We ran r²SCAN+rVV10 on Nb$_3$TeI$_7$ (P6$_3$mc, hexagonal) and found that its Bader partial charge averaged over Nb sites is 1.24 e, its Bader partial charge averaged over Te sites is -0.51 e and its Bader partial charge averaged over I sites is -0.46 e.